At the RPBE level, a single Ru adatom on Ru(0001) with 25% of the surface-layer atoms replaced by Ir (remark: not checked against measurements; functionals disagree on its spin; the added element's arrangement is assumed) shows a ΔE_hop, easy direction of 0.498 eV. At the PBEsol on r2SCAN geometries level, an Be atom inserted into amorphous SiO2 (net charge 0, mean of the cells) (remark: not checked against measurements; a learned potential made the glass; a lower path may be missing) shows an activation barrier for moving 10 Å from the ground-state site of 3.69 eV. At the r2SCAN+rVV10 level, the reaction Al-O + HF → Al-F + H-O of one molecule with one Al-O bond in amorphous Al2O3 (at one 1.79 Å bond picked as typical, with the attacked Al bonded to 4 O, and the leaving O to 3 Al at angles of 125° and 134° to the bond, in the product) (remark: a learned potential made the glass; other bonds change too; the molecule falls apart with no barrier; the attacked bond doesn't fully break) shows an Al(attacked)–O(leaving) distance of 2.20 angstrom, a r(Al_attacked–F_molecule) of 1.77 angstrom, a distance between the F of the molecule and the transferred H of 2.07 angstrom and a leaving O–transferred H separation of 1.00 angstrom. At the rev-vdW-DF2//r2SCAN+rVV10 level, the reaction O-AlMe(OiPr)* + H → O-AlMe* + iPrOH (ligand's removal by a hydrogen atom; following O-H* + AlMe2(OiPr) → O-AlMe(OiPr)* + CH4; the grafted Al is bonded to one O and one OH of the surface) on α-cristobalite SiO2(101) with 4.9 single silanols per nm² (1.63 nm² cell) (remark: not checked against measurements) shows an E_a from the adsorbed state of 0.68 eV, an E_TS relative to separated reactants of 0.60 eV, a backward barrier from the adsorbed products of 0.46 eV and an overall kinetic barrier for reaction and desorption (largest cumulative climb between any state and a later one) of 0.86 eV. According to PBE0-D3(BJ)//ωB97X-D3(BJ), the gas-phase dissociative ionization e⁻ + GeCl3(NHtBu) → GeCl3 + NHtBu⁺ (rearranged) + 2 e⁻ (remark: not checked against measurements) has a 0 K thermochemical limit for the reaction of 8.17 eV. According to HSE06 ΔSCF, the mean line of the regular Si atoms inside the 4H-SiC in a stack of (11-20) 4H-SiC with a nitrided SiO2 dielectric (remark: one small model of the interface) has a Si 2p CEBE (zero at E_V of 4H-SiC, scale calibrated to one measured line) of 99.26 eV. At the scalar-relativistic ωB97M-V level, an isolated pair of neutral Cr and Kr atoms (lowest electronic state found, classical scattering by the repulsive part of the potential, by centre-of-mass energy) (remark: not checked against measurements) shows a transport cross section at 100 eV of 4.06 Å², a transport cross section at 300 eV of 2.45 Å², a transport cross section at 1000 eV of 1.28 Å² and a transport cross section at 3000 eV of 0.626 Å². According to HSE06 on r2SCAN geometries, a Zn atom (bonded to 4 O at 1.89 to 2.19 Å) in low-density amorphous structure of InGaZnO4 at 4.75 grams per cubic centimetre (no defects, quench #3) (remark: such values missed their lab check; a learned potential made the glass) has a ⁶⁷Zn C_Q of 38.7 MHz.